PET-OMAD-S (machine-learned potential) run on beta-MoSi2 (space group P6222), Na substituting for Si, 1 in 18 finished: substitution energy E_sub = 2.55 eV